Calculated properties

Calculations on K adatom on a free-standing 1H-NbS2 monolayer with a V_S2 column vacancy (top and bottom S of the same column missing) (where it lands) with rev-vdW-DF2 yield a Bader charge of K of 0.87 e, a Hirshfeld moment of K of 0.00 μB, a net spin moment of 0 μB and a shortest K-Nb distance of 3.76 Å.

Calculations on one K atom on free-standing monolayer 1H-WSe2 with two neighbouring empty Se columns (where it lands) with r²SCAN+rVV10 yield a Bader charge of K of 0.87 e, a Hirshfeld moment of K of 0.00 μB, a net spin moment of 1 μB, a shortest K-Se distance of 3.45 Å and a shortest K-W distance of 3.67 Å.

With r²SCAN+rVV10, we obtain for free-standing monolayer h-BN with a Stone-Wales defect and one adsorbed K atom (where it lands from below) (remark: the atom heals the defect) a Bader charge of K of 0.17 e, a Hirshfeld moment of K of 0.76 μB, a net spin moment of 1 μB, a shortest K-N distance of 3.55 Å and a shortest K-B distance of 3.57 Å.